First-principles data

compound, theory, dipole moment μ [D], energy of the highest-lying occupied molecular orbital [eV], theoretical E_LUMO − E_HOMO [eV], zero-point correction [kJ mol⁻¹], absolute entropy at 298 K (standard state) [J/(mol K)], harmonic frequency of the mode with the highest IR intensity [1/cm]
gaseous ZnCl(NCO), PBE0-D3(BJ), 1.32, -8.64, 7.11, 38.2, 327, 2372